## YHBrI in P6_3mc, no. 186, S on the Br site, 1 in 8
HSE06+D3(BJ) results
remark: doubtful: the run may have ended in a false, metastable or unconverged electronic or spin state
calculated max. energy gap near EF: 3.759 eV
calculated electronic gap between occupied and empty levels: 0.000 eV
cell spin magnetic moment: 0.500 μ_B
highest spin moment of any atom: 0.106 μ_B